Compound  Symmetry  Case  Functional  Volume [Å³ per atom]
3R-MoSe₂  R3m, No. 160  +1.5% uniaxial strain parallel to [112̄0]  r²SCAN+D3(BJ)  20.6